Simulation summary

r²SCAN gives barium-site strontium (Sr_Ba) in Ba₂PdCuAl₆ (space group R-3m) (1 in 8) a density of states within about 0.4 eV of the Fermi level of 0.269 states/eV per atom.
N12 predicts that C substituting for N in Hf2ZrN (space group Cmmm) (1 in 9) has a density of states within about 0.4 eV of the Fermi level of 0.560 states/eV per atom.
r²SCAN gives Hf3Ti4N7 (space group R-3m) a density of states within about 0.4 eV of the Fermi level of 0.360 states/eV per atom.
OFR2 gives RhP3 (space group Im-3) a density of states within about 0.4 eV of the Fermi level of 0.132 states/eV per atom.
optB88-vdW predicts that iridium-site platinum (Pt_Ir) in Ta₂NbIr (space group P4₂/mmc) (1 in 8) has a density of states within about 0.4 eV of the Fermi level of 0.692 states/eV per atom.
HSE03 gives Sr₂TiRuO₆ (space group Fm-3m) a density of states within about 0.4 eV of the Fermi level of 0.180 states/eV per atom, a spin polarisation near the Fermi level of -100 % and a largest spin moment on one atom of 1.294 μB.
vdW-DF3-opt1 gives a neutral missing strontium atom (V_Sr) in Ba₈Sr₂Ca (space group P-1) (33-atom cell) a density of states within about 0.4 eV of the Fermi level of 1.599 states/eV per atom.
r²SCAN predicts that Nb₂CoNi₃ (space group P6₃/mmc) has a density of states within about 0.4 eV of the Fermi level of 1.225 states/eV per atom, a spin polarisation near the Fermi level of 0.67 % and a largest spin moment on one atom of 1.577 μB.